Calculated properties

V_N near the interfaces of Si<sub>3</sub>N<sub>4</sub> on polar-terminated GaN, 6.0 Å into the GaN from interface 2, the N face, (000-1), of GaN against Si3N4, total charge +2, reaction: H in the N vacancy → the vacancy + H on a nearby anion
functional: r2SCAN + harmonic transition-state theory
remark: one path at one site in one model; the products have a lower arrangement; only H's modes are counted; no tunnelling; not checked against measurements
kinetic isotope effect on the reverse rate, hydrogen over deuterium (at 125 °C): 3.9
kinetic isotope effect on the reverse rate, hydrogen over deuterium (at 400 °C): 2.4

gaseous (tert-butylimido)tris(diethylamido)tantalum (Ta(NtBu)(NEt2)3), Ta atom (bonded to 4 N), gas phase, single molecule
functional: RPBE ΔSCF on r2SCAN+rVV10 geometries
remark: its lab check passed, but lacked some of these elements; its calibration, in a metal, may not carry over; less sure for a transition metal in a compound
core-level Ta 4f7/2 binding energy (from the vacuum level, calibrated to one measured line): 28.48 eV

amorphous ternary oxide containing gallium and zinc in a mole ratio of 1 to 1, O atom (bonded to 1 Ga and 2 Zn; 1.91 Å from the defect) at interstitial H (charge -1; as a hydroxyl; nearest metals Ga at 2.5 Å, Ga at 2.5 Å, Zn at 2.5 Å, Zn at 2.6 Å and Zn at 2.8 Å)
functional: r2SCAN meta-GGA
remark: not checked against measurements; a learned potential made the glass; metals trap two of the electrons, and in HSE06 such forms are almost never as stable as charge +1; without the cell's charged background, about 0.2 eV higher per unit of positive charge; with the core hole its sign may differ
initial-state O 1s binding-energy shift (relative to its element's mean in the defect-free film): -0.22 eV
initial-state O 1s binding-energy shift (relative to the same atom without the defect): 0.09 eV

bond scission in a free HfCl<sub>4</sub>(PH<sub>3</sub>) molecule to form HfCl<sub>4</sub> and PH<sub>3</sub>
functional: ωB97M-V//ωB97X-D3(BJ)
remark: not checked against measurements
bond dissociation energy at 0 K: 0.37 eV

Ru (space group P63/mmc), free-standing 2.99 nm thick (0001) film, 14 atomic layers, with 7.9 O atoms/nm² adsorbed in an ordered layer on the top face
functional: RPBE on rescaled r2SCAN geometries
remark: not checked against measurements
adsorption energy per O atom (against ½ O2, negative if bound, without zero-point energy): -2.37 eV

α-cristobalite SiO2(101) with 4.9 single silanols per nm², Hf atom (in C6H20HfLaN3O2; bonded to O and 3 N) of the adsorbed product of the step La-O-H* + Hf(NMe2)4 → La-O-Hf(NMe2)3* + HNMe2 (earlier: LaCp3 binds at O-H and loses Cp as CpH, then H2O replaces the grafted group's Cp with OH, releasing CpH (twice)), coverage 0.61 per nm²
functional: PBEsol ΔSCF on r2SCAN+rVV10 geometries
remark: not checked against measurements; the product may have lower forms; less sure, as electrons probably drifted into a level that the hole pulls down; less sure for a transition metal in a compound
core-level Hf 4f7/2 binding-energy shift (relative to Hf bonded to 4 N in gaseous Hf(NMe2)4): 0.39 eV

tetragonal Au<sub>2</sub>Be (space group I4/mmm, #139)
functional: r2SCAN + spin-orbit coupling
remark: not checked against measurements
ballistic conductance per area (across the (001) plane): 0.792 ×10¹⁵ S/m²
ballistic conductance per area (across the (100) plane): 0.833 ×10¹⁵ S/m²
ballistic conductance per area (across the (110) plane): 0.807 ×10¹⁵ S/m²
ballistic conductance per area (across the (101) plane): 0.822 ×10¹⁵ S/m²
ballistic conductance per area (across the (111) plane): 0.823 ×10¹⁵ S/m²
ballistic conductance per area (mean over all planes): 0.823 ×10¹⁵ S/m²

tetragonal HfSiO<sub>4</sub> (space group I4<sub>1</sub>/amd, #141), phosphorus interstitial defect (P<sub>i</sub>)
functional: HSE06 hybrid DFT
remark: a lower state may be missing; a charge may not be stable; a further charge may be stable; the carriers may be the host's own; this method missed its lab check
lowest stable charge: -5 e

hydroxylated monoclinic ZrO2(-111), with 4.5 bridging OH per nm², after adsorbing 4.5 HF per nm², 1.33 nm² cell
functional: rev-vdW-DF2//r2SCAN+rVV10
remark: a rebuilt layer, which a real surface needn't reach
shift of the vacuum level from the unmodified surface (against the potential deep in the slab): 0.58 eV

dissociation of adsorbed Rh(C<sub>2</sub>H<sub>5</sub>)(CO)<sub>2</sub> into adsorbed Rh(C<sub>2</sub>H<sub>4</sub>)(CO)<sub>2</sub> and H on Rh(111)
functional: harmonic transition-state theory on rev-vdW-DF2
remark: this method missed its lab check on barriers; further bonds break past the saddle
log10 of the forward rate constant in s⁻¹ (200 °C): 10.1
log10 of the forward rate constant in s⁻¹ (300 °C): 10.8
log10 of the forward rate constant in s⁻¹ (400 °C): 11.3
log10 of the backward rate constant in s⁻¹ (300 °C, per site at unit coverages): 6.4

low-density amorphous InGaZnO<sub>4</sub> (4.75 g/cm³), O atom (bonded to 1 In, 1 Ga and 1 Zn; 3.10 Å from the defect) at an O vacancy holding one H (charge -1; as H on metal; the missing O was bonded to 1 In, 1 Ga and 1 Zn; nearest metals In at 1.7 Å, Zn at 1.8 Å, Ga at 2.3 Å, In at 3.7 Å and In at 4.2 Å)
functional: LAK on r2SCAN geometries
remark: such values missed their lab check; a learned potential made the glass; metals trap two of the electrons, and in HSE06 such forms are almost never as stable as charge +1
quadrupole coupling C_Q of ¹⁷O: -4.68 MHz

gaseous V(OH)3, name: trihydroxovanadium
functional: ωB97M-V//ωB97X-D3(BJ)
V 3d share of the orbital emptied by vertical ionization: 80 %
O 2p share of the orbital emptied by vertical ionization: 13 %
share of the orbital emptied by vertical ionization that lies outside the free atoms' occupied shells: 4 %
root-mean-square radius of the orbital emptied by vertical ionization: 1.1 Å

gas-phase reaction Te(tBu)2 + NH3 → Te(tBu)(NH2) + isobutane
functional: r2SCAN-D4//PBE0-D3(BJ)
remark: not checked against measurements; the barrier from the reactants' complex may be much higher
activation enthalpy at 298 K (one step, from separated reactants): 212.1 kJ/mol

beta-Si<sub>3</sub>N<sub>4</sub> (0001) (clean surface), intact adsorbed NH3, coverage = 0.67/nm2
functional: r2SCAN on r2SCAN+rVV10 geometries
remark: the surface is metastable, as it has a lower form
shift of the vacuum level by the adsorbate (relative to the adsorbate-free surface): -0.64 eV

HF adsorption on Ge(100)-2×1 with a single H on each atom of every dimer, molecular adsorption, coverage 0.78 nm⁻²
functional: r2SCAN+rVV10
net Bader charge on the adsorbate: -0.05 e
vacuum level shift on adsorption: 0.04 eV

gas-phase ion-pair dissociation e⁻ + GaHF<sub>2</sub> → GaF<sub>2</sub>⁺ + H⁻ + e⁻
functional: CCSD(T)//ωB97X-D3(BJ)
remark: not checked against measurements
thermochemical threshold energy at 0 K: 11.97 eV